First-principles data

monoclinic ZrO2 (P21/c), Al on Zr's site next to Ga on Zr's site, charge -1, spin 1/2, about C1 symmetry, nucleus: Zr with 7 O at 2.03 to 2.29 Å, 2.23 Å from the atom with the most spin by PBEsol on HSE06 geometries (remark: this charge is never the stable one) => ⁹¹Zr quadrupole coupling constant CQ 33.0 MHz, net unpaired spin inside the atomic Voronoi polyhedron -0.007 electrons
ordered Hf0.5Zr0.5O2 (Pc, monoclinic), F_O-Ti_Hf pair, polar orthorhombic phase, Hf and Zr in alternate (001) planes, charge -1, spin 1, on the O site with 2 Hf and 1 Zr at a mean 2.11 Å, about C1 symmetry, nucleus: Zr with 7 O at 2.05 to 2.26 Å, 3.89 Å from the atom with the most spin by HSE06 hybrid DFT (remark: not checked against measurements; the sign means little, as η is near 1) => ⁹¹Zr quadrupole coupling constant CQ 15.5 MHz, nuclear quadrupole coupling asymmetry η 0.97